ordered GeTe$_{0.875}$Se$_{0.125}$ (space group R3m) / r²SCAN+rVV10 and r²SCAN / mean longitudinal optical phonon energy: 19 meV
Cr$_{2}$ZrO$_{8}$ (space group P$\bar{3}$m1) / r²SCAN+rVV10 and r²SCAN / mean longitudinal optical phonon energy: 69 meV
NbSeCl$_{3}$ (space group P2/c) / r²SCAN+rVV10 and r²SCAN / mean longitudinal optical phonon energy: 26 meV
La$_{2}$SiO$_{4}$(CN$_{2}$) (space group P2$_{1}$/c) / DFT (r2SCAN) / mean longitudinal optical phonon energy: 51 meV